Relaxed structures from a DFT study of the gas-phase oxidative addition RhCl(CO) + H2S → RhH(SH)Cl(CO)

They can include metastable forms and fragments. Learned potentials proposed many of the starting structures.

A free molecule (1 C, 1 Cl, 2 H, 1 O, 1 Rh and 1 S atoms, singlet), relaxed in ωB97X-D3(BJ):
7
pbc="F F F"
Rh -0.585 0.109 -0.376
C 0.386 1.728 -0.253
O 0.967 2.696 -0.145
Cl -1.882 -1.702 -0.607
H -0.921 0.324 1.067
S 1.287 -0.962 0.148
H 0.747 -2.194 0.166

The reactants' complex (1 C, 1 Cl, 2 H, 1 O, 1 Rh and 1 S atoms, triplet), relaxed in ωB97X-D3(BJ):
7
pbc="F F F"
Rh -0.606 -0.836 0.207
C -0.765 -1.089 -1.691
O -0.847 -1.222 -2.819
Cl -0.766 -0.82 2.521
S 1.27 0.86 0.306
H 0.678 1.985 -0.128
H 1.037 1.123 1.605
